r²SCAN gives Al<sub>6</sub>Si<sub>5</sub> (space group #167) an electron effective mass of 0.25 m_e.
WC gives Nb<sub>3</sub>Ru<sub>5</sub>Ni<sub>4</sub> (space group #47) (-1% biaxial strain in the (100) plane) a density of states within about 0.4 eV of the Fermi level of 0.845 states/eV per atom.